Simulation summary

| Formula | Symmetry | Method | Remark | Energy relative to the composition-weighted average of HfTi3NbN5 and HfZr3NbN5 in their Imm2 forms [meV/atom] |
|---|---|---|---|---|
| orthorhombic NbTi2ZrHfN5 | No. 44 | revTPSS | doubtful: it includes the strain energy of another functional's geometry | 17.21 |